DFT results

When Ge₃Te₄ [R3̄m] is calculated with Boltzmann equation in r2SCAN+rVV10 (remark: without scattering by electrons; metallic, and in good metals electrons carry most of the heat; the lattice part leaves out scattering by electrons, so may be too high), the charge-carrier thermal conductivity LσT at 300 K calculated with r²SCAN is 10.00 W m-1 K-1, the ratio of κ_L in the most conductive direction to that in the least conductive at 300 K (Boltzmann transport, r²SCAN) is 4.32, the lowest directional κ_L at 300 K (r2SCAN, phonon BTE) is 0.56 W m-1 K-1 and the direction-averaged lattice thermal conductivity κ_L at 300 K from dispersion-corrected r2SCAN is 1.8 W m-1 K-1.
When Sc2SiTe [R-3m] is calculated with Boltzmann equation in r2SCAN (remark: without scattering by electrons; metallic, and in good metals electrons carry most of the heat; the lattice part leaves out scattering by electrons, so may be too high), the charge-carrier thermal conductivity LσT at 300 K calculated with r²SCAN is 34.00 W m-1 K-1, the ratio of κ_L in the most conductive direction to that in the least conductive at 300 K (Boltzmann transport, r²SCAN) is 1.03, the lowest directional κ_L at 300 K (r2SCAN, phonon BTE) is 8.75 W m-1 K-1 and the directionally averaged lattice thermal conductivity κ_L at 300 K from the r2SCAN phonon BTE is 8.94 W m-1 K-1.
We ran r2SCAN meta-GGA on ZrTe4 [P4/mcc] (remark: without scattering by electrons; metallic, and in good metals electrons carry most of the heat; the lattice part leaves out scattering by electrons, so may be too high) and found that its κ_el at 300 K from the Wiedemann–Franz relation is 8.10 W m-1 K-1, its a-axis lattice thermal conductivity at 300 K (r2SCAN, phonon BTE) is 3.28 W m-1 K-1, its lattice thermal cond. κ_latt ∥ b (T = 300 K, r2SCAN, Boltzmann eq.) is 3.28 W m-1 K-1, its κ_ph ∥ c (300 K, BTE, r2SCAN) is 5.31 W m-1 K-1, its average lattice thermal conductivity κ_L at 300 K without isotope scattering (Boltzmann transport equation, r2SCAN) is 4.02 W m-1 K-1 and its r2SCAN Boltzmann-transport lattice thermal conductivity κ_l along the best-conducting direction at 300 K is 5.31 W m-1 K-1.